At the r²SCAN level, Ca2AlTaO6 [P21/c] shows an elastic stiffness constant C46 of 6.1 GPa.
At the r²SCAN+rVV10 level, NbOIBr2 [C2] shows an elastic stiffness constant C11 of 22.9 GPa, an elastic stiffness constant C12 of 5.1 GPa, an elastic stiffness constant C13 of 6.5 GPa, an elastic stiffness constant C22 of 79.2 GPa, an elastic stiffness constant C23 of 10.3 GPa and an elastic stiffness constant C33 of 39.7 GPa.
At the r²SCAN level, Zn₂Ru₂Cr [I4/mmm] shows an elastic stiffness constant C11 of 240 GPa, an elastic stiffness constant C12 of 107 GPa, an elastic stiffness constant C13 of 148 GPa, an elastic stiffness constant C33 of 191 GPa, an elastic stiffness constant C44 of 123 GPa and an elastic stiffness constant C66 of 89.8 GPa.
At the r²SCAN+rVV10 level, CuNi₂Sr₂ [R3̄m] (remark: elastically unstable) shows an elastic stiffness constant C11 of 108 GPa, an elastic stiffness constant C12 of 41.8 GPa, an elastic stiffness constant C13 of 4.6 GPa, an elastic stiffness constant C33 of 48.8 GPa, an elastic stiffness constant C44 of -11.0 GPa and an elastic stiffness constant C14 of -2.5 GPa.
According to r²SCAN, Rh₂La₂Ca₃ [C2/m] has an elastic stiffness constant C11 of 48.9 GPa, an elastic stiffness constant C12 of 23.0 GPa, an elastic stiffness constant C13 of 14.2 GPa, an elastic stiffness constant C22 of 75.0 GPa, an elastic stiffness constant C23 of 24.6 GPa and an elastic stiffness constant C33 of 50.8 GPa.
At the r²SCAN+U+rVV10 level, MnCeBr₆ [P3̄1m] shows an elastic stiffness constant C11 of 20.7 GPa, an elastic stiffness constant C12 of 5.5 GPa, an elastic stiffness constant C13 of 3.9 GPa, an elastic stiffness constant C33 of 58.7 GPa, an elastic stiffness constant C44 of 1.7 GPa and an elastic stiffness constant C15 of 0.3 GPa.
According to r²SCAN, Co₂Zr₃Si₄ [C2/m] has an elastic stiffness constant C11 of 263 GPa, an elastic stiffness constant C12 of 127 GPa, an elastic stiffness constant C13 of 84.4 GPa, an elastic stiffness constant C22 of 295 GPa, an elastic stiffness constant C23 of 82.7 GPa and an elastic stiffness constant C33 of 327 GPa.
At the r²SCAN level, AgBiO2 [P63/mmc] shows an elastic stiffness constant C11 of 127 GPa, an elastic stiffness constant C12 of 62.7 GPa, an elastic stiffness constant C13 of 86.7 GPa, an elastic stiffness constant C33 of 203 GPa and an elastic stiffness constant C44 of 6.8 GPa.